Li replacing Ir in iridium oxide (IrO2) [P4_2/mnm, #136] was studied in PBEsol on r2SCAN geometries (remark: not checked against measurements), where its defect formation energy of dissolved Li, chemical potentials fixed by bulk Li and bulk Ir equals -1.61 eV. Within r2SCAN+rVV10, one H2O molecule in amorphous-phase MgAl2O4 (lowest-energy site in one cell, centered 2.02 Å from the nearest atom of the pristine glass, shortest contact H–O 1.50 Å) (remark: not checked against measurements; a learned potential made the glass; bonds of the glass change; for the intact gas, which may also react with the glass) is found to have an E_sol (vs. free gas, < 0 if bound) of -1.29 eV and a change in zero-point energy on dissolution of 0.11 eV. an extra Sn atom in organosilicate glass (SiCOH) with one methyl group to three Si (charge 0, mean over cells' lowest sites) was studied in HSE06 on r2SCAN geometries (remark: not checked against measurements; the glass is a bond-switching model), where its solution energy with a gas-phase Sn atom as reference equals -0.67 eV. Within r²SCAN, a He interstitial defect in trimolybdenum silicide (Mo3Si) [Pm-3n, #223] (He dissolved from He gas into its most stable position, adjacent to 3 Mo and 2 Si) (remark: not checked against measurements) is found to have a solution energy E_sol excluding zero-point energy of 5.62 eV and a heat of solution with zero-point correction of 5.71 eV. Os replacing N in tantalum nitride (TaN) [P-62m, #189] was studied in PBEsol on r2SCAN geometries (remark: not checked against measurements; may not be converged with the cell's size), where its heat of solution of osmium (references: bulk Os, N2) equals 8.97 eV. Within RPBE on r2SCAN geometries, Cd replacing Si in nickel disilicide (NiSi2) [Fm-3m, #225] (element-rich limits at μ_i = μ_i(pure element) or where a vacancy formation energy reaches zero, other compounds neglected) (remark: not checked against measurements) is found to have a dissolution energy of Cd from bulk Cd (Ni-rich) of 0.35 eV and a dissolution energy of Cd from bulk Cd (Si-rich) of 0.82 eV. Within DD-PBE0 on r2SCAN geometries, amorphous TiSi2O6 with one added Mo atom (q = +2 e, Fermi level in mid-gap, arithmetic mean over the global-minimum sites of the cells) (remark: not checked against measurements; a learned potential made the glass) is found to have a solution energy with a gas-phase Mo atom as reference of -4.82 eV. an extra Ag atom in OSG (SiCOH) with a CH3:Si ratio of 1:3 (q = -1 e, Fermi level in mid-gap, arithmetic mean over the global-minimum sites of the cells) was studied in r²SCAN (remark: not checked against measurements; the glass is a bond-switching model), where its incorporation energy with respect to bulk Ag equals 4.22 eV and its solution energy with a gas-phase Ag atom as reference equals 1.35 eV. Zn replacing Ti in Ti2AlN [P6_3/mmc, #194] was studied in r²SCAN (remark: not checked against measurements), where its defect formation energy of dissolved Zn, chemical potentials fixed by bulk Zn and bulk Ti equals 2.98 eV. The V_Al–Cl complex in TiAlN2 [I4_1/amd, #141] (neighbours of Cl: 6 N, 3 Ti, 1 Al, one host Ti hopped from its site into a site of Al, vacancy creation counted, HCl as Cl source with H2 as by-product, removed Al to the pure element) was studied in r2SCAN+rVV10 on rescaled r2SCAN geometries (remark: not checked against measurements), where its solution energy E_sol excluding zero-point energy equals 7.73 eV and its ZPE-corrected solution energy (ZPE from r2SCAN) equals 7.75 eV. One N2 molecule in amorphous-phase HfAl2O5 (lowest-energy site in one cell, centered 2.13 Å from the nearest atom of the pristine glass, shortest contact N–Al 2.20 Å) was studied in r2SCAN+rVV10 (remark: not checked against measurements; a learned potential made the glass; bonds of the glass change; for the intact gas, which may also react with the glass), where its E_sol (vs. free gas, < 0 if bound) equals 1.77 eV and its change in zero-point energy on dissolution equals 0.09 eV. Within optB86b-vdW on r2SCAN geometries, Zn replacing N in ditantalum nitride (Ta2N) [P-31m, #162] (most stable of the symmetry-inequivalent sites) (remark: not checked against measurements) is found to have a heat of solution of zinc (references: bulk Zn, N2) of 6.83 eV. Within r2SCAN+rVV10 on rescaled r2SCAN geometries, N trapped at a vacancy of Ta in Ta2AlC [P63/mmc] (N next to 3 Al and 1 Ta, including the vacancy's formation, N taken from NH3 with release of H2, removed Ta referred to the pure element) (remark: not checked against measurements; a site further from the vacancy may bind it more) is found to have a solution energy E_sol excluding zero-point energy of 3.46 eV and a ZPE-corrected solution energy (ZPE from r2SCAN) of 3.05 eV. Within optB86b-vdW on r2SCAN geometries, Li replacing Pd in palladium silicide (Pd2Si) [P-62m, #189] (most favorable crystallographically distinct site, rich conditions limited only by the pure elements or spontaneous vacancies, no other intermetallics or compounds included) (remark: not checked against measurements) is found to have a dissolution energy of Li from bulk Li (Pd-rich) of -0.01 eV and a dissolution energy of Li from bulk Li (Si-rich) of -1.02 eV. Within RPBE on rescaled r2SCAN geometries, a C interstitial defect in titanium diboride (TiB2) [P6/mmm, #191] (most stable configuration, C chemical potential from CH4 (reactant) and H2 (product)) (remark: not checked against measurements) is found to have a solution energy E_sol excluding zero-point energy of 7.35 eV and a ZPE-corrected solution energy (ZPE from r2SCAN) of 6.86 eV. One CO molecule in amorphous As2Se3 (at one cell's lowest site, centred 3.26 Å from the nearest atom of the undisturbed glass, closest contact O to Se 3.35 Å) was studied in r2SCAN on r2SCAN+rVV10 geometries (remark: not checked against measurements; a learned potential made the glass), where its E_sol (vs. free gas, < 0 if bound) equals 0.02 eV. Within RPBE on rescaled r2SCAN geometries, the V_C–O complex in vanadium aluminum carbide (V2AlC) [P6_3/mmc, #194] (C vacancy creation plus O insertion beside 6 V, chemical potentials set by O2 gas and pure carbon) (remark: not checked against measurements) is found to have a solution energy E_sol excluding zero-point energy of -1.37 eV and a ZPE-corrected solution energy (ZPE from r2SCAN) of -1.33 eV. Within optB86b-vdW on r2SCAN geometries, Ge replacing Si in rhodium silicide (RhSi) [Pnma, #62] (element-rich limits at μ_i = μ_i(pure element) or where a vacancy formation energy reaches zero, other compounds neglected) (remark: not checked against measurements) is found to have a dissolution energy of Ge from bulk Ge (Rh-rich) of -0.99 eV and a dissolution energy of Ge from bulk Ge (Si-rich) of 0.57 eV. Within RPBE on r2SCAN geometries, Os replacing Mo in molybdenum monocarbide (MoC) [P-6m2, #187] (remark: not checked against measurements) is found to have a defect formation energy of dissolved Os, chemical potentials fixed by bulk Os and bulk Mo of 0.81 eV. Within r2SCAN on r2SCAN+rVV10 geometries, one He atom in amorphous-phase GeSe (lowest-energy site in one cell, centered 2.75 Å from the nearest atom of the pristine glass, shortest contact He–Se 2.82 Å) (remark: not checked against measurements; a learned potential made the glass) is found to have an E_sol (vs. free gas, < 0 if bound) of 0.23 eV. Be replacing Ta in TiTaN2 [I4_1/amd, #141] (alloy with ordered site occupancies) was studied in optB86b-vdW on r2SCAN geometries (remark: not checked against measurements), where its defect formation energy of dissolved Be, chemical potentials fixed by bulk Be and bulk Ta equals 0.76 eV. C trapped at a vacancy of Nb in Nb2N [P-31m] (C next to 5 Nb and 2 N, including the vacancy's formation, C taken from CH4 with release of H2, removed Nb referred to the pure element) was studied in r²SCAN (remark: not checked against measurements; a site further from the vacancy may bind it more), where its solution energy E_sol excluding zero-point energy equals 3.74 eV and its heat of solution with zero-point correction equals 3.19 eV. Ar trapped at a vacancy in Pd [Fm-3m] (Ar next to 12 Pd, including the vacancy's formation, Ar taken from Ar gas) was studied in PBEsol on rescaled r2SCAN geometries (remark: not checked against measurements; run without spin, though r2SCAN would give the crystal moments), where its solution energy E_sol excluding zero-point energy equals 4.85 eV and its ZPE-corrected solution energy (ZPE from r2SCAN) equals 4.89 eV. Within r²SCAN, Nb on Si's site in ZrSi2 [Cmcm] (the lowest of the inequivalent sites) (remark: not checked against measurements) is found to have a defect formation energy of dissolved Nb, chemical potentials fixed by bulk Nb and bulk Si of 1.34 eV. Os replacing Ir in iridium monosilicide (IrSi) [Pnma, #62] (element-rich limits at μ_i = μ_i(pure element) or where a vacancy formation energy reaches zero, other compounds neglected) was studied in PBEsol on r2SCAN geometries (remark: not checked against measurements), where its dissolution energy of Os from bulk Os (Ir-rich) equals 0.89 eV and its dissolution energy of Os from bulk Os (Si-rich) equals -0.57 eV. Within optB86b-vdW on r2SCAN geometries, Fe replacing Ta in Ta4N3 [I4/mmm, #139] (ordered-vacancy NaCl-type structure, most stable of the symmetry-inequivalent sites) (remark: not checked against measurements) is found to have a defect formation energy of dissolved Fe, chemical potentials fixed by bulk Fe and bulk Ta of 1.68 eV. Within PBEsol on r2SCAN geometries, amorphous Ga2O3 with one added Zn atom (q = +2 e, Fermi level in mid-gap, arithmetic mean over the global-minimum sites of the cells) (remark: not checked against measurements; a learned potential made the glass) is found to have an incorporation energy with respect to bulk Zn of -2.24 eV and a solution energy with a gas-phase Zn atom as reference of -3.82 eV. Bi replacing Ta in tantalum diboride (TaB2) [P6/mmm, #191] was studied in optB86b-vdW on r2SCAN geometries (remark: not checked against measurements), where its defect formation energy of dissolved Bi, chemical potentials fixed by bulk Bi and bulk Ta equals 8.26 eV. Within r²SCAN, amorphous Ru50Ti50 with one added V atom (geometry-optimized from the largest cavities, site average) (remark: not checked against measurements; a learned potential made the glass) is found to have an incorporation energy with respect to bulk V of 0.22 eV. amorphous TiSi with one added Pt atom (geometry-optimized from the largest cavities, site average) was studied in RPBE on r2SCAN geometries (remark: not checked against measurements; a learned potential made the glass), where its incorporation energy with respect to bulk Pt equals -1.22 eV. Within r2SCAN+rVV10, one Cl2 molecule in organosilicate glass (SiCOH) with one methyl group to each Si (modelled as Si22C22O33H66) (at one cell's lowest site, centred 1.91 Å from the nearest atom of the undisturbed glass, closest contact Cl to H 2.68 Å) (remark: not checked against measurements; the glass is a bond-switching model; for the intact gas, which may also react with the glass) is found to have an E_sol (vs. free gas, < 0 if bound) of -0.43 eV and a change in zero-point energy on dissolution of 0.02 eV. Within HSE06 on r2SCAN geometries, amorphous Si3N4 with one added V atom (q = +4 e, Fermi level in mid-gap, arithmetic mean over the global-minimum sites of the cells) (remark: not checked against measurements; a learned potential made the glass; charge or spin leaves the guest in some cells; the guest binds to a flaw of the glass in some cells) is found to have a solution energy with a gas-phase V atom as reference of 0.01 eV.